First-principles data

When the B-In pair (B_Si–In_Si) in diamond cubic silicon (space group No. 227) (total spin moment of 0 μB in the 0 charge state and 1 μB in the -1 charge state) is calculated with HISS (remark: the spin is unsure; such barriers missed their lab check, and real ones can be far lower), the electron capture barrier from Marcus theory (initial charge state 0) is 0.62 eV and the activation barrier for capture of a hole at charge -1, Marcus model is 0.01 eV.